Within r2SCAN, an O vacancy with added 2 H near the interface of amorphous La2O3 on amorphous SiO2 (1.6 Å into the amorphous SiO2 from interface 1) (remark: one site in one model; a metastable level in HSE06; the passivant doesn't stay bonded at the defect; the defect moves or rebonds away from this site; an unsure charge correction; its depth differs with its charge; the same calculation in HSE06 missed its lab check) is found to have an ε(+4/+2) − E_VBM, a-La2O3 of 2.58 eV.
An O atom (bonded to 1 In and 3 Zn; 2.73 Å from the defect) at interstitial H (charge -1; as a hydroxyl; nearest metals Zn at 2.7 Å, In at 2.7 Å, Zn at 2.8 Å, Zn at 3.1 Å and Zn at 3.1 Å) in amorphous indium-zinc oxide (1:2 In:Zn) was studied in r2SCAN (remark: not checked against measurements; a learned potential made the glass; it may ionize in a larger cell; metals trap two of the electrons, and in HSE06 such forms are almost never as stable as charge +1; includes a lasting rearrangement of the glass; without the cell's charged background, about 0.2 eV higher per unit of positive charge; with the core hole its sign may differ), where its initial-state chemical shift of the O 1s binding energy from its mean in the defect-free film equals 0.07 eV and its initial-state chemical shift of the O 1s XPS binding energy from the same atom's defect-free value equals -0.04 eV.
Within optB88-vdW//rev-vdW-DF2, the reaction RuF5* → RuF4* + F* on Ru/Si-terminated CsCl-type RuSi(110) precovered with 4.1 I per nm² (0.97 nm² cell) (remark: the same calculation in rev-vdW-DF2 missed its lab check on clean surfaces' barriers; the surface itself rearranges; an adsorbed state may be short-lived; it may split as it lands; the layer rearranges into a higher form than its reference, and a lower one may exist; no saddle, as the path falls straight to the products; the top lies below the separated reactants or products) is found to have a forward barrier on the proposed reaction coordinate, measured from the adsorbed reactant of -0.03 eV.
gaseous SiI(NMe2) (name: (dimethylamido)iodosilicon) was studied in binary-encounter-Bethe (BEB) theory on G0W0 levels//ωB97X-D3(BJ) (remark: not checked against measurements), where its electron-impact total ionization cross section (TICS) at 70 eV equals 17.5 Å², its electron-impact total ionization cross section (TICS) at 100 eV equals 16.4 Å², its electron-impact total ionization cross section (TICS) at 200 eV equals 12.4 Å², its electron-impact total ionization cross section (TICS) at 500 eV equals 6.97 Å² and its electron-impact total ionization cross section (TICS) at 1000 eV equals 4.15 Å².
Within BEEF-vdW on rev-vdW-DF2 geometries, an ordered monolayer of the alcohol C4H10O (R-OH → RO* + ½ H2, R = butyl) on bare (100) surface of TiN (coverage 3.2 molecules nm⁻², 2 per surface cell) (remark: this kind of calculation missed its lab check; such changes were mostly too negative) is found to have a work function shift ΔΦ on coating of 0.15 eV.
An O atom (neighbours In at 2.06 Å (which has 6 O), In at 2.09 Å (6 O), In at 2.16 Å (6 O); 3.84 Å from the defect) at an O vacancy holding one H (charge -1; as H on metal; the missing O was bonded to 1 In and 3 Zn; nearest metals In at 1.6 Å, Zn at 2.0 Å, Zn at 2.0 Å, Zn at 2.2 Å and Zn at 3.1 Å) in a-In–Ga–Zn–O with cation ratio In:Ga:Zn = 2:1:3 was studied in LAK on r2SCAN geometries (remark: such values missed their lab check; a learned potential made the glass; it may ionize in a larger cell; metals trap two of the electrons, and in HSE06 such forms are almost never as stable as charge +1), where its ¹⁷O quadrupolar coupling constant C_Q equals 3.63 MHz and its electric-field-gradient (EFG) asymmetry η equals 0.88.
oxygen vacancy (V_O) in the vicinity of the HfSiO4/Si(001) interface (2.7 Å into the amorphous HfSiO4 from interface 1, the upper (001) face of Si against HfSiO4, total charge +1, reaction: H in the O vacancy → the vacancy + H on a nearby anion) was studied in HSE06 + transition-state theory with a kT/h prefactor (remark: one path at one site in one model; not checked against measurements), where its log10 kf (kf in s⁻¹, ZPE-corrected) at 125 °C equals -9.7 and its log10 kf (kf in s⁻¹, ZPE-corrected) at 400 °C equals -0.2.
Within RPBE//rev-vdW-DF2, CH3C(CH)NC* → CH3CCH* + CN* on Ni/Si-terminated NiSi(111) (remark: not checked against measurements; the surface itself rearranges) is found to have a ΔrE for separately adsorbed species of -0.60 eV.
The recoil ejection of F from the surface of initially bare Al(110), then modified (added F: 4.4 per nm²) (kick along the outward normal to the F atom, which has 1 F-Al bond to the surface and is outermost, 0.90 nm² cell at 0 K, one trajectory after a recoil of 8.506 eV) was studied in r2SCAN molecular dynamics, where its peak pull-back force F_max(F) equals 4.37 eV/Å, its fluorine height increase Δh at peak force equals 0.54 angstrom, its trajectory angle to the surface normal upon detachment of the fluorine equals 20 °, its parallel kinetic energy E∥ of F on clearing the surface equals 0.18 eV, its slab kinetic energy as the F atom clears the surface equals 0.58 eV and its greatest atomic displacement in the substrate at the instant the recoiling F escapes equals 0.60 angstrom.
Within r2SCAN, an O atom (bonded to 3 Zn; 3.45 Å from the defect) at an O vacancy holding two H (charge +2; as one H on metal and a hydroxyl; the missing O was bonded to 2 Ga and 1 Zn; nearest metals Ga at 1.8 Å, Ga at 1.9 Å, Zn at 2.6 Å, Zn at 3.2 Å and Ga at 3.4 Å) in a-In–Ga–Zn–O with cation ratio In:Ga:Zn = 1:3:6 (remark: such values missed their lab check; a learned potential made the glass) is found to have a ¹⁷O quadrupolar coupling constant C_Q of 3.90 MHz and an electric-field-gradient (EFG) asymmetry η of 0.45.
Within ωB97M-V/SMD//B3LYP-D4, Ge-H cleavage, Ge(SiH3)3-H cluster for SiGe, F⁻ with NH4⁺, aqueous (microsolvated by 3 additional H2O, c(preassociated etchant) = 1 mol/L, direct path without an adduct) (remark: this method missed its lab check; the change with temperature is unreliable; ωB97M-V's barriers for Ge and SiGe are far above those from measured etch rates) is found to have a ΔG‡ at 80 °C (maximum rise in G from the reactants or any prior minimum) of 161.2 kJ/mol and a log10 of the pseudo-first-order Eyring rate constant per bond in s⁻¹ at 80 °C and 1 mol/L preassociated etchant of -11.0.
gaseous SnF4(AsH3) (name: (arsine)tetrafluorotin) was studied in binary-encounter-Bethe (BEB) theory on Hartree-Fock orbitals with an ωB97M-V threshold (remark: this method missed its lab check), where its peak electron-impact TICS equals 10.4 Å².
Within HSE06 on r2SCAN geometries, an O atom (neighbours Zn at 1.87 Å (which has 4 O), Ga at 1.91 Å (3 O), Zn at 2.00 Å (4 O), Zn at 2.14 Å (5 O); 2.58 Å from the defect) at an O vacancy holding one H (charge -1; as H on metal; the missing O was bonded to 1 Ga and 3 Zn; nearest metals Zn at 1.7 Å, Ga at 1.9 Å, Zn at 1.9 Å, Zn at 2.0 Å and Zn at 3.5 Å) in amorphous gallium-zinc oxide (1:2 Ga:Zn) (remark: such values missed their lab check; a learned potential made the glass; it may ionize in a larger cell; metals trap two of the electrons, and in HSE06 such forms are almost never as stable as charge +1) is found to have a ¹⁷O quadrupolar coupling constant C_Q of -3.26 MHz and an electric-field-gradient (EFG) asymmetry η of 0.78.
Within rev-vdW-DF2, the loss of F from Al(CH3CH(CH2)CH3)3F* to form Al(CH3CH(CH2)CH3)3* + F* on the RuAl(110) facet with a mixed aluminum–ruthenium top layer is found to have a dTS(Al-F), breaking bond of 2.65 angstrom, a magnitude of the TS imaginary frequency with the slab atoms held fixed of 90 cm^-1, a net Bader charge of the adsorbate at the transition state of -0.66 e and a change in forward activation energy on including zero-point energy of 0.00 eV.
Mn at a Σ = 13 (431)[-111] symmetric tilt GB in body-centred cubic Mo (solute swapped for a Mo atom 2.3 Å from the plane of the boundary, one per 1.01 nm² of boundary area) was studied in r2SCAN (remark: this method missed its lab check), where its energy of the segregated solute minus that of the solute on a substitutional site in bulk Mo equals -0.06 eV.
Within ωB97X-D3(BJ), gaseous NbF5(NCMe)⁻ (doublet, in loosely held pieces, anion of: (acetonitrile)pentafluoroniobium) is found to have a ZPE correction of 1.522 eV.
the gas-phase dissociative ionization e⁻ + Co(C2Me2)(CO)2(NO) → Co(CO)2(NO) + MeC≡CMe⁺ + 2 e⁻ (C2Me2: 2-butyne) was studied in PBE0-D3(BJ)//ωB97X-D3(BJ) (remark: not checked against measurements), where its Eth (thermochemical, 0 K) equals 10.05 eV.
Within r2SCAN+rVV10, a free-standing (010) slab of antipolar orthorhombic (Pbca) Hf0.5Zr0.5O2 with 6 cation layers (indices based on a 10.0 × 5.2 × 5.1 Å unit cell, layered Hf/Zr ordering, 2 adsorbed HF per face, 51 Å² surface cell) (remark: not checked against measurements; sensitive to the arrangement of H) is found to have a mean d(M–F_2c) on the higher-E_vac face of 2.14 angstrom, a mean Bader charge on F atoms coordinated to 2 cations on the higher-vacuum-level face of -0.76 e, a mean d(M–O_2c) on the higher-E_vac face of 1.98 angstrom, a mean Bader charge on O atoms coordinated to 2 cations on the higher-vacuum-level face of -1.25 e, a mean d(M–O_3c) on the higher-E_vac face of 2.11 angstrom and a mean Bader charge on O atoms coordinated to 3 cations on the higher-vacuum-level face of -1.33 e.
Within PBEsol, BaTiO3 crystallized in a perovskite lattice (P4mm phase under (001) epitaxial strain to match LaNiO3) (remark: not checked against measurements) is found to have a lowest non-acoustic phonon frequency at the gamma point (20-atom cell, LO-TO splitting omitted) of 93 cm^-1 and a highest Γ-point optical phonon frequency (20-atom cell, without LO-TO splitting) of 825 cm^-1.
Within rev-vdW-DF2//r2SCAN+rVV10, the ligand transfer O* + SiF4 → O-SiF3* + F*, which hands F to a top Zr atom (originally bonded to 6 O) on bare m-ZrO2(-111) surface (1.33 nm² supercell) (remark: not checked against measurements) is found to have an energy of adsorption before the reaction step (negative if bound) of -1.58 eV and an energy of the product relative to the separated reactants of -1.75 eV.
A gain peak (mostly the antisymmetric N-H stretch of hydrogen-bonded NH2 bonded to Si) in the infrared difference spectrum (after less before, reacting groups only, field normal to the surface, 20 cm-1 line width) of the step Ru(chd)(CO)3 → Ru(chd)(CO)2* + CO (chd = 1,3-cyclohexadiene) on β-Si3N4(0001) (NH2: 6.0 nm⁻², NH: 6.0 nm⁻²) (1.5 nm² surface cell) was studied in r2SCAN+rVV10 (remark: such values missed their lab check in r2SCAN+rVV10; the product may have lower forms), where its band position (harmonic approximation) equals 3642 cm^-1.
The (11 -1 1) face of Co in No. 225 (vicinal to (100), no surface reconstruction) was studied in r2SCAN+rVV10 on rescaled PBEsol geometries (remark: not checked against measurements), where its work function equals 4.44 eV.
The Co(Zr) defect in Pb2ZrTiO6 in No. 160 (chemical potentials referenced to the elemental phases) was studied in r2SCAN with HSE06 band edges (remark: not checked against measurements), where its defect formation energy with EF halfway between the VBM and CBM equals 7.14 eV and its ground-state defect charge for EF − EV = Eg/2 equals -2 e.
The ligand transfer F* + SiCl(CH3)3 → Cl* + SiF(CH3)3, which hands Cl to a top Si atom (originally bonded to 3 O and 1 F) on amorphous SiO2 (4.1 F nm⁻²) (1.45 nm² supercell) was studied in ωB97M-V//r2SCAN+rVV10 (remark: not checked against measurements; one patch of a glass that a learned potential made; the surface is metastable, as it has a lower form), where its energy of adsorption before the reaction step (negative if bound) equals -0.44 eV, its ΔE_rxn (separated reactants → separated products) equals 0.16 eV, its reaction energy to the adsorbed products, referenced to the separated reactants, excluding desorption equals -0.11 eV and its desorption energy of the volatile product equals 0.28 eV.